First-principles data

the Σ55 (9-52)[11-2] symmetric tilt grain boundary in fcc Cu was studied in RPBE (remark: not checked against measurements; may depend on the cell's size), where its W_sep equals 2.07 J/m².